Computed values

Formula; Symmetry; Case; Method; Remark; Result
GaAs; F-43m; interstitial F at the As core of the Lomer edge dislocation, Burgers vector 1/2⟨110⟩, line along ⟨110⟩, glide plane (001), core structure: 5/7 ring, one defect per 16.0 Å of line; r²SCAN; "this method missed its lab check in Si; the clean dislocation would itself be charged; includes the potential of a charged line, which depends on the cell; the crystal between the cell's cores is strongly sheared"; dislocation binding energy of the defect with charge -1, positive if attractive 1.38 eV
InP; F-43m, #216; substitutional Fe on the In site at the P-core 30° Shockley partial, Burgers vector 1/6⟨112⟩, line along ⟨110⟩, glide plane (111), core structure: glide set, with its core atoms paired along the line, one defect per 16.7 Å of line; dielectric-dependent r2SCAN hybrid on r2SCAN geometries; "the same calculation in r2SCAN missed its lab check in Si; includes the potential of a charged line, which depends on the cell"; dislocation binding energy of the defect with charge -1, positive if attractive 0.35 eV
Si; Fd-3m; Cd on Si's site at the Frank partial of interstitial type, Burgers vector 1/3⟨111⟩, line along ⟨110⟩, fault plane (111), core structure: 5/7 ring, with every atom fourfold, one defect per 15.4 Å of line; HSE06 on r2SCAN geometries; the same calculation in r2SCAN missed its lab check; "defect–dislocation interaction energy, attraction counted as positive, Fermi energy 0.19 eV above the valence band edge 2.60 eV; defect–dislocation interaction energy, attraction counted as positive, Fermi energy 0.8 eV above the valence band edge 2.28 eV"
SiC; P63mc, #186; substitutional P on the C site at the C-core vacancy-type Frank partial, 4H polytype, b = 1/4[0001], line direction ⟨11-20⟩, fault plane (0001), lowest-energy core found, one defect every 12.3 Å along the line; dielectric-dependent r2SCAN hybrid on r2SCAN geometries; the same calculation in r2SCAN missed its lab check in Si; dislocation binding energy of the defect with charge +1, positive if attractive 2.44 eV
BN; F-43m, #216; Ni replacing B at a full screw dislocation, 1/2⟨110⟩ Burgers vector, ⟨110⟩ line direction, most stable core configuration found, defect spacing 10.2 Å along the line; HSE06 on r2SCAN geometries; the same calculation in r2SCAN missed its lab check in Si; "defect–dislocation interaction energy, attraction counted as positive, Fermi energy 1.71 eV above the valence band edge 1.80 eV; defect–dislocation interaction energy, attraction counted as positive, Fermi energy 4.51 eV above the valence band edge 2.05 eV"
AlSb; F-43m, #216; Ga_Al at the Al core of the 30° Shockley partial dislocation, Burgers vector 1/6⟨112⟩, line along ⟨110⟩, glide plane (111), core structure: glide set, with its core atoms paired along the line, one defect per 17.5 Å of line; HSE06 on r2SCAN geometries; the same calculation in r2SCAN missed its lab check in Si; "defect–dislocation interaction energy, attraction counted as positive, Fermi energy 0.28 eV above the valence band edge 0.18 eV; defect–dislocation interaction energy, attraction counted as positive, Fermi energy 1.35 eV above the valence band edge 0.18 eV"
AlAs; F-43m, #216; S_As at the As core of the 30° Shockley partial dislocation, Burgers vector 1/6⟨112⟩, line along ⟨110⟩, glide plane (111), core structure: glide set, with its core atoms paired along the line, one defect per 16.1 Å of line; r²SCAN; "this method missed its lab check in Si; includes the potential of a charged line, which depends on the cell"; "defect–dislocation interaction energy, attraction counted as positive, Fermi energy 0.69 eV above the valence band edge 0.81 eV; defect–dislocation interaction energy, attraction counted as positive, Fermi energy 1.05 eV above the valence band edge 1.53 eV"
BAs; F-43m, #216; O_As at the As core of the 30° Shockley partial dislocation, Burgers vector 1/6⟨112⟩, line along ⟨110⟩, glide plane (111), core structure: glide set, with its core atoms paired along the line, one defect per 13.5 Å of line; r²SCAN; "this method missed its lab check in Si; includes the potential of a charged line, which depends on the cell"; dislocation binding energy of the defect with charge -1, positive if attractive 2.62 eV
Ge; Fd-3m, #227; Ag_i at the 90° Shockley partial, Burgers vector 1/6⟨112⟩, line along ⟨110⟩, glide plane (111), core structure: glide set, with the double-period reconstruction, one defect per 16.1 Å of line; HSE06 on r2SCAN geometries; "the same calculation in r2SCAN missed its lab check in Si; an electronic state is unsure"; "defect–dislocation interaction energy, attraction counted as positive, Fermi energy 0.04 eV above the valence band edge 0.91 eV; defect–dislocation interaction energy, attraction counted as positive, Fermi energy 0.61 eV above the valence band edge 1.09 eV"
Nb; Im-3m, #229; substitutional Al (Nb site) at the 1/2⟨111⟩ dislocation of screw character, b = 1/2⟨111⟩, line direction ⟨111⟩, defect spacing of 8.5 Å along the line; RPBE on PBEsol geometries; the same calculation in r2SCAN missed its lab check in other metals; dislocation binding energy E_b (E_b > 0 means attraction) 0.07 eV
GaP; F-43m; As on Ga's site at the perfect screw dislocation, Burgers vector 1/2⟨110⟩, line along ⟨110⟩, core structure: glide set, reconstructed with a double period, one defect per 15.4 Å of line; HSE06 on r2SCAN geometries; the same calculation in r2SCAN missed its lab check in Si; "defect–dislocation interaction energy, attraction counted as positive, Fermi energy 0.4 eV above the valence band edge 1.51 eV; defect–dislocation interaction energy, attraction counted as positive, Fermi energy 1.74 eV above the valence band edge 2.30 eV"
ZnO; P63mc, #186; Sn_Zn at a c-type screw threading dislocation, [0001] Burgers vector, [0001] line, energetically preferred core among those found, defect–defect distance along the line 10.4 Å; HSE06 on r2SCAN geometries; "the same calculation in r2SCAN missed its lab check in Si; the core shifts or is rebuilt, so it depends on the defects' spacing"; dislocation binding energy of the defect with charge +2, positive if attractive 1.14 eV
C; Fd-3m, #227; O substituting for C at the Lomer dislocation, Burgers vector 1/2⟨110⟩, line along ⟨110⟩, glide plane (001), core structure: 5/7 ring, one defect per 10.1 Å of line; r²SCAN; "this method missed its lab check in Si; the crystal between the cell's cores is strongly sheared"; "defect–dislocation interaction energy, attraction counted as positive, Fermi energy 0.05 eV above the valence band edge 3.11 eV; defect–dislocation interaction energy, attraction counted as positive, Fermi energy 3.5 eV above the valence band edge 5.08 eV"
Al; Fm-3m; Nb on Al's site at the 1/2⟨110⟩ 60° dislocation, Burgers vector 1/2⟨110⟩, line along ⟨110⟩, glide plane (111), one defect per 8.5 Å of line; RPBE on PBEsol geometries; "the same calculation in r2SCAN missed its lab check; only the best place tried, as it's hardly bound or is repelled"; dislocation binding energy E_b (E_b > 0 means attraction) -0.02 eV
GaN; P63mc, #186; manganese on the gallium site at the undissociated basal-plane screw dislocation, Burgers vector 1/3⟨11-20⟩, line along ⟨11-20⟩, core structure: shuffle set, in the middle of a six-membered ring, one defect per 12.7 Å of line; HSE06 on r2SCAN geometries; the same calculation in r2SCAN missed its lab check in Si; "dislocation binding energy of the defect with charge 0, positive if attractive 1.27 eV; dislocation binding energy of the defect with charge +1, positive if attractive 1.08 eV; dislocation binding energy of the defect with charge -1, positive if attractive 0.87 eV"
W; Im-3m, #229; mixed 1/2⟨111⟩ dislocation (character angle 71°) with an W interstitial, b = 1/2⟨111⟩, line direction ⟨111⟩, slip plane (110), defect spacing of 8.2 Å along the line; RPBE on PBEsol geometries; "the same calculation in r2SCAN missed its lab check; may not be converged with the cell's size"; dislocation binding energy E_b (E_b > 0 means attraction) 9.12 eV